SevenNet-0 (machine-learned potential) gives VZn3 (space group P63/mmc) a softest optical mode frequency at q = 0 (negative if unstable) of 61.53 cm-1.